- B for Si in plane 3 (site 1, with 4 Si as neighbours) at a contact of amorphous Ti0.50Si0.50 on Si, sample 28: r²SCAN (our DFT code, unrelaxed) segregation energy relative to the bulk -0.749 eV, Φ_Bn shift 0.503 eV
- B dopant occupying Si site 1 in layer 4 of an amorphous Ti0.50(Si,Ge)0.50 contact to Si0.5Ge0.5 (2 Ge and 2 Si nearest neighbors, sample 14): r²SCAN (VASP, relaxed) segregation energy relative to the bulk -0.274 eV, Φ_Bn shift 0.675 eV, volume expansion caused by the dopant -11.3 Å3
- a-Ti0.50(Si,Ge)0.50/Si0.5Ge0.5 interface model 9 with In_Ge in plane 3 (site 3, first shell of 2 Ge and 2 Si): PET-MAD (a learned potential, unrelaxed) segregation energy relative to the bulk 0.0802 eV
- Sb for Si in plane 3 (site 2, with 4 Si as neighbours) at a contact of amorphous Ti0.62Si0.38 on Si, sample 2: HSE06 + spin-orbit coupling segregation energy relative to the bulk -0.601 eV, Φ_Bn shift -0.332 eV
- Se dopant occupying Si site 2 in layer 4 of an amorphous Ti0.50(Si,Ge)0.50 contact to Si0.5Ge0.5 (2 Ge and 2 Si nearest neighbors, sample 13): r²SCAN (VASP, relaxed) segregation energy relative to the bulk -1.22 eV, Φ_Bn shift -0.726 eV, volume expansion caused by the dopant 7.63 Å3
- Ga dopant occupying Si site 1 in layer 4 of an amorphous Ti0.50(Si,Ge)0.50 contact to Si0.5Ge0.5 (2 Ge and 2 Si nearest neighbors, sample 1): r²SCAN (VASP, relaxed) segregation energy relative to the bulk -0.146 eV, Φ_Bn shift 0.809 eV, volume expansion caused by the dopant 1.81 Å3
- In for Si in plane 2 (site 3, with 4 Si as neighbours) at a contact of amorphous Ti0.33Si0.67 on Si, sample 4: PET-MAD (a learned potential, unrelaxed) segregation energy relative to the bulk -0.241 eV
- Si/amorphous Ti0.50Si0.50 interface (sample 13) with S in place of Si at site 2 of layer 1 (neighboring atoms: 2 Ti and 3 Si): HSE06 + spin-orbit coupling segregation energy relative to the bulk -1.61 eV, Φ_Bn shift -0.186 eV
- phosphorus impurity on silicon site 4 (atomic plane 1, surrounded by 2 Ti and 3 Ge) in sample 1 of the Si0.5Ge0.5/amorphous Ti0.62(Si,Ge)0.38 junction: r²SCAN (VASP, relaxed, force limit: 0.01) segregation energy relative to the bulk -1.11 eV, Φ_Bn shift -0.175 eV, volume expansion caused by the dopant -1.04 Å3
- As substituting for Ge in the amorphous Ti0.50(Si,Ge)0.50 contact film on Si0.5Ge0.5 (site 17 with 5 Ti, 1 Ge and 3 Si neighbors, wide sample 3): HSE06 + spin-orbit coupling segregation energy relative to the bulk -1.34 eV, Φ_Bn shift -0.0126 eV
- gallium impurity occupying silicon site 1 in plane 2, surrounded by 4 Si, at an amorphous Ti0.50Si0.50 contact on silicon (sample 23): r²SCAN (VASP, relaxed, force limit: 0.01) segregation energy relative to the bulk -0.455 eV, Φ_Bn shift 0.218 eV, volume expansion caused by the dopant -0.185 Å3
- Sn for Si in the film (site 7, with 6 Ti and 1 Si as neighbours) at a contact of amorphous Ti0.62Si0.38 on Si, sample 3: PET-MAD (a learned potential, unrelaxed) segregation energy relative to the bulk 0.027 eV
- S dopant occupying void site 1, surrounded by 3 Ti and 5 Ge atoms, in the film of amorphous-Ti0.50Ge0.50-on-Ge contact sample 2: PET-MAD (a learned potential, unrelaxed) segregation energy relative to the bulk 0.0243 eV
- amorphous Ti0.50Si0.50 contact on Si (sample 11) with As in place of the Si atom at site 7 in the film (adjacent to 5 Ti and 3 Si): r²SCAN (VASP, relaxed) segregation energy relative to the bulk -0.467 eV, Φ_Bn shift 0.000963 eV, volume expansion caused by the dopant 0.918 Å3
- silicon contacted by amorphous Ti0.50Si0.50 (wide sample 3) with Se in place of Si at site 3 of plane 5 (4 neighboring Si atoms): PET-MAD (a learned potential, unrelaxed) segregation energy relative to the bulk -0.0207 eV
- wide sample 4 of the Si/amorphous Ti0.50Si0.50 interface with P in place of Si at site 6 of layer 1 (surrounded by 4 Ti and 3 Si): HSE06 + spin-orbit coupling segregation energy relative to the bulk -0.951 eV, Φ_Bn shift 0.00574 eV